First-principles data

With PET-OMat-S (machine-learned potential), we obtain for Ni2CoGe6 [#139] an elastic modulus C44 of 27.72 GPa, a Poisson's ratio from the Hill-averaged bulk and shear moduli of 0.379, an aggregate compressional wave velocity VP of 4.682 km s⁻¹, a polycrystalline transverse sound velocity of 2.067 km s⁻¹ and a θD^el of 279.5 K.

With PET-OMat-S (machine-learned potential), we obtain for NbBiCs4Br12 [#166] an elastic modulus C44 of 2.30 GPa, a Poisson's ratio from the Hill-averaged bulk and shear moduli of 0.254, an aggregate compressional wave velocity VP of 1.424 km s⁻¹, a polycrystalline transverse sound velocity of 0.818 km s⁻¹ and a θD^el of 77.85 K.